Simulation summary

ordered Zn$_{0.5}$Cd$_{0.5}$S$_{0.25}$Se$_{0.25}$Te$_{0.5}$ in No. 38 (biaxial ε$_∥$ = -0.8%, (001) plane) was studied in MACE-MPA-0+D3(BJ) (machine-learned potential), where its E$_{strained}$ − E$_{unstrained}$ equals 0.480 meV atom⁻¹ and its average of the two in-plane principal stresses (tension taken as positive) equals -0.353 GPa.
Bi2GeO5 in Cmc21 (-2% biaxial strain in the (100) plane) was studied in PET-OMAD-S (machine-learned potential), where its E$_{strained}$ − E$_{unstrained}$ equals 3.767 meV atom⁻¹ and its average of the two in-plane principal stresses (tension taken as positive) equals -2.336 GPa.
Ga$_4$AlInN$_6$ in Cmmm, No. 65 (+1.6% strain along the [001] axis, no transverse cell relaxation) was studied in DFT-PBEsol, where its E$_{strained}$ − E$_{unstrained}$ equals 2.529 meV atom⁻¹ and its uniaxial stress σ (positive in tension) equals 5.000 GPa.
Within PET-OMat-S+D3(BJ) (machine-learned potential), SiO$_2$ in P1, No. 1 (+1% uniaxial deformation along [100]) is found to have an E$_{strained}$ − E$_{unstrained}$ of 0.546 meV atom⁻¹ and a uniaxial stress σ (positive in tension) of 1.042 GPa.
Within rVV10, C$_5$H$_6$N$_2$O$_4$ in P$\bar{1}$, No. 2 ((010) biaxial strain, ε = +2%) is found to have an E$_{strained}$ − E$_{unstrained}$ of 0.493 meV atom⁻¹ and an average of the two in-plane principal stresses (tension taken as positive) of 0.392 GPa.
Within PET-OMat-S (machine-learned potential), TiSe in Pnma (+0.8% uniaxial strain along [001]) is found to have an E$_{strained}$ − E$_{unstrained}$ of 0.369 meV atom⁻¹ and a uniaxial stress σ (positive in tension) of 0.887 GPa.
Within PET-OMat-S (machine-learned potential), InSb in Cmcm (+1% biaxial strain in the (100) plane) is found to have an E$_{strained}$ − E$_{unstrained}$ of 1.597 meV atom⁻¹ and an average of the two in-plane principal stresses (tension taken as positive) of 0.829 GPa.
A15 Nb3Si in Pm-3n (+2.4% uniaxial strain along [001], other dimensions held) was studied in DFT (r2SCAN) (remark: doubtful), where its E$_{strained}$ − E$_{unstrained}$ equals 6.042 meV atom⁻¹.
In5Ga3Se7S in P3m1 (+1.6% biaxial strain in the (0001) plane) was studied in r²SCAN+D3(BJ), where its E$_{strained}$ − E$_{unstrained}$ equals 3.956 meV atom⁻¹ and its average of the two in-plane principal stresses (tension taken as positive) equals 1.473 GPa.
Within PET-OMat-S (machine-learned potential), SiSn in Cm (-1% biaxial strain in the (001) plane) is found to have an E$_{strained}$ − E$_{unstrained}$ of 1.889 meV atom⁻¹ and an average of the two in-plane principal stresses (tension taken as positive) of -1.023 GPa.
Within DFT-PBEsol, Ge$_2$SiN$_4$ in I$\bar{4}$2d, No. 122 (+2% strain along the [001] axis, no transverse cell relaxation) (remark: doubtful: two programs disagree under PBEsol) is found to have an E$_{strained}$ − E$_{unstrained}$ of 3.972 meV atom⁻¹.
CdMgZn$_3$O$_5$ in P1, No. 1 (+2.4% strain along the [010] axis, no transverse cell relaxation) was studied in PET-OMAD-S (machine-learned potential), where its E$_{strained}$ − E$_{unstrained}$ equals 4.129 meV atom⁻¹ and its uniaxial stress σ (positive in tension) equals 4.384 GPa.
Within MACE-MPA-0 (machine-learned potential), NbV$_3$Mo$_2$Si$_2$ in Pmm2, No. 25 (+1% uniaxial deformation along [010]) is found to have an E$_{strained}$ − E$_{unstrained}$ of 1.488 meV atom⁻¹ and a uniaxial stress σ (positive in tension) of 3.278 GPa.
Within DFT-PBEsol, 4H-ZnS in P6$_3$mc, No. 186 (+2% uniaxial deformation along [0001]) is found to have an E$_{strained}$ − E$_{unstrained}$ of 2.763 meV atom⁻¹ and a uniaxial stress σ (positive in tension) of 2.457 GPa.
AgHg$_2$GaTe$_4$ in I$\bar{4}$2m, No. 121 ((001) biaxial strain, ε = -0.75%) was studied in DFT (r2SCAN), where its E$_{strained}$ − E$_{unstrained}$ equals 0.494 meV atom⁻¹ and its average of the two in-plane principal stresses (tension taken as positive) equals -0.317 GPa.
Within DFT-PBEsol, PtCu in C2, No. 5 ((100) biaxial strain, ε = -1.2%) is found to have an E$_{strained}$ − E$_{unstrained}$ of 5.084 meV atom⁻¹ and an average of the two in-plane principal stresses (tension taken as positive) of -5.009 GPa.
Within PET-MAD-S 1.6+D3(BJ) (machine-learned potential), Sr$_6$Ca$_6$SnSi$_5$ in P$\bar{6}$, No. 174 ((0001) in-plane biaxial strain of +1.5%, no out-of-plane cell relaxation) is found to have an E$_{strained}$ − E$_{unstrained}$ of 3.882 meV atom⁻¹ and an average of the two in-plane principal stresses (tension taken as positive) of 1.312 GPa.
Ge$_2$N$_2$O in Cmc2$_1$, No. 36 (shear strain of +1.12% between the [100] and [010] directions) was studied in MACE-MPA-0+D3(BJ) (machine-learned potential), where its E$_{strained}$ − E$_{unstrained}$ equals 0.178 meV atom⁻¹ and its shear stress τ equals 0.372 GPa.
Within SevenNet-l3i5 (machine-learned potential), Mg2Hf2Pt4SbAs3 in C2 (-1.6% biaxial strain in the (001) plane) is found to have an E$_{strained}$ − E$_{unstrained}$ of 4.588 meV atom⁻¹ and an average of the two in-plane principal stresses (tension taken as positive) of -2.296 GPa.
Within PET-OMAD-S+D3(BJ) (machine-learned potential), TlGaF$_6$ in R$\bar{3}$, No. 148 ((0001) biaxial strain, ε = -1.5%) is found to have an E$_{strained}$ − E$_{unstrained}$ of 0.758 meV atom⁻¹ and an average of the two in-plane principal stresses (tension taken as positive) of -0.636 GPa.
Within PET-MAD-S 1.6 (machine-learned potential), ZrTiGeSi$_3$ in C2, No. 5 (+1.2% uniaxial deformation along [001]) is found to have an E$_{strained}$ − E$_{unstrained}$ of 1.689 meV atom⁻¹ and a uniaxial stress σ (positive in tension) of 2.842 GPa.
Within PET-OMat-S (machine-learned potential), La$_6$CoSn$_2$ in P$\bar{6}$2m, No. 189 ((0001) biaxial strain, ε = -0.75%) is found to have an E$_{strained}$ − E$_{unstrained}$ of 0.402 meV atom⁻¹ and an average of the two in-plane principal stresses (tension taken as positive) of -0.311 GPa.
HfPdAg in I4mm, No. 107 (+0.5% uniaxial deformation along [110]) was studied in CHGNet 0.3.0 (machine-learned potential), where its E$_{strained}$ − E$_{unstrained}$ equals 0.133 meV atom⁻¹ and its uniaxial stress σ (positive in tension) equals 0.459 GPa.
Within DFT (LDA), 1T-HfSe$_2$ (+3% uniaxial deformation along [0001]) is found to have an E$_{strained}$ − E$_{unstrained}$ of 1.986 meV atom⁻¹, a uniaxial stress σ (positive in tension) of 1.139 GPa and a hole conductivity effective mass (directional harmonic mean) of 0.233 m_0.